| Crystal | System | Method | Remark | Result |
|---|---|---|---|---|
| CO(ads) on NiSi2(111) with Si termination and a precoverage of 10.4 Si/nm² | 1.15 nm² surface supercell | r2SCAN+rVV10//rev-vdW-DF2 | the same calculation in rev-vdW-DF2 missed its lab check on clean surfaces | adsorption energy E_ads (negative = bound) -0.20 eV |
| the aqueous cleavage of the Si-C bond of Si(OH)F2-CH3 (a cluster model of a low-k organosilicate) by HF with H3O⁺ | 3 further explicit waters, etchant at 1 mol/L, its parts already together, associative path | r2SCAN-D4/SMD//B3LYP-D4 | this method missed its lab check | ΔGRC relative to isolated reactants (T = 25 °C) 24.9 kJ mol⁻¹; G_rel of the Si–F bond-forming, H-transfer transition state TS1 (25 °C, zero at separated reactants) 50.3 kJ mol⁻¹; Gibbs energy of the addition intermediate at 25 °C measured from the isolated reactants 41.9 kJ mol⁻¹; free energy of the second transition state with respect to the isolated reactants, Si–O bond making, Si–C bond breaking and H transfer, 25 °C 135.8 kJ mol⁻¹; Gibbs free energy of the product complex relative to the separated reactants at 25 °C -67.1 kJ mol⁻¹ |
| Mg replacing In near the interface of an amorphous HfO2 layer on amorphous In3GaZn2O8 | d = 1.1 Å from interface 2 into a-In3GaZn2O8, local coordination 6 × O | r2SCAN meta-GGA | one site in one model; involves a charge at which the stack's own anions bond to each other; not converged with the cell's size; the same calculation in HSE06 missed its lab check | effective correlation energy U_eff at charge state 0 -0.39 eV |
| Cr-doped (11-23)[1-100] symmetric tilt GB in hcp Ru | area per solute atom of 0.83 nm² | DFT (PBEsol) | only its sign in r2SCAN was checked against measurements | solute-induced change in the work of separation per solute atom in the Rice-Wang model, lowest-energy site on either fracture surface (negative = embrittling) -0.07 eV |
| non-crystalline In-Zn oxide of metal composition In:Zn = 2:1 | O atom (bonded to 3 In and 1 Zn; 3.50 Å from the defect) at interstitial H (charge -1; as H on metal; nearest metals Zn at 1.6 Å, Zn at 2.2 Å, Zn at 2.7 Å, In at 2.8 Å and Zn at 3.0 Å) | LAK on r2SCAN geometries | such values missed their lab check; a learned potential made the glass; usually not the lowest form at this charge; includes a lasting rearrangement of the glass; the sign means little, as η is near 1 | C_Q (e²qQ/h) of ¹⁷O 2.37 MHz |
| [Co(HSO4)(H2O)5]2+ cation in aqueous media | octahedral, singlet, ligand bound by 1 sulfuryl O, protonated at sulfuryl O; ligand, in any protonation state: sulfate | B3LYP-D4/C-PCM with no outer waters | - | highest harmonic vibrational frequency 3750 cm⁻¹ |
| amorphous mixed oxide of indium, gallium and zinc in the atomic proportions 1:3:6 | O atom (bonded to 1 In, 1 Ga and 2 Zn; 2.38 Å from the defect) at an O vacancy with one H 2.9 Å away (charge -1; as H on metal; the missing O was bonded to 1 Ga and 3 Zn; the metals nearest to the vacant site are Zn at 1.7 Å, Ga at 1.7 Å, Zn at 1.7 Å, Zn at 2.6 Å and Zn at 2.9 Å) | r2SCAN meta-GGA | such values missed their lab check; a learned potential made the glass; metals trap two of the electrons, and in HSE06 such forms are almost never as stable as charge +1; the sign means little, as η is near 1 | C_Q (e²qQ/h) of ¹⁷O -0.76 MHz; EFG asymmetry parameter η 0.91 |
| aqueous H2O2/NH3 oxidation of the Si-H bond, with Si(OSiH3)2(SiH3)-H as a cluster model of the native oxide of silicon | stepwise oxidation mechanism, with 3 additional explicit waters, etchant as a preformed complex at 1 M | r2SCAN-D4/SMD//B3LYP-D4 | this method missed its lab check | Gibbs energy of activation at 25 °C taken as the largest increase from the reactants or any preceding minimum 31.8 kJ mol⁻¹; base-10 logarithm of the per-bond Eyring rate in s⁻¹ at 25 °C and a pre-associated etchant concentration of 1 mol L⁻¹ 7.2 |
| free-standing (101) slab of polar orthorhombic (Pca21) HfO2 with 8 cation layers | polar c axis, -1.5% in-plane biaxial strain, unpassivated | r2SCAN+rVV10 | not checked against measurements | bulk energy change from the unstrained monoclinic (P21/c) phase to the parent crystal at the slab's strain 65.0 meV per cation |
| hydroxylated α-Al2O3(0001), with 15.3 bridging OH per nm² | band of the bend of OH bonded to two Al (mixed with the symmetric Mo-O stretch of O bonded to two Al and Mo; the 3rd highest in wavenumber of 3 such; 2 modes per cell) at the reacting site after the step O-H* + (O)2MoF4* → (O)3MoF3* + HF (earlier: MoF6 binds at O-H and loses F as HF, then the grafted group loses F as HF to another O-H), 1.4 nm² cell | r2SCAN+rVV10 | such values missed their lab check in r2SCAN+rVV10; the product may have lower forms | intensity-weighted band center in the harmonic approximation 831 cm⁻¹ |
| gaseous MoO2(acac)2 | name: bis(acetylacetonato)dioxomolybdenum | G0W0@ωB97X-D3(BJ)//ωB97X-D3(BJ) | not checked against measurements | electron binding energy of occupied level 19, numbered downward from the highest with degenerate levels taken together 15.3 eV; electron binding energy of occupied level 20, numbered downward from the highest with degenerate levels taken together 15.7 eV; electron binding energy of occupied level 21, numbered downward from the highest with degenerate levels taken together 16.5 eV; electron binding energy of occupied level 22, numbered downward from the highest with degenerate levels taken together 17.0 eV; electron binding energy of occupied level 23, numbered downward from the highest with degenerate levels taken together 17.8 eV; electron binding energy of occupied level 24, numbered downward from the highest with degenerate levels taken together 18.5 eV |
| AlN | Ti on the Al site paired with Hf on the Al site, charge 0, spin 1, about C1 symmetry, nucleus: Al with 4 N at 1.86 to 1.91 Å, 3.2 Å from the atom with the most spin | r2SCAN on HSE06 geometries | - | quadrupole coupling constant CQ(²⁷Al) 3.01 MHz; spin density integrated over the atom's Voronoi cell 0.009 electrons |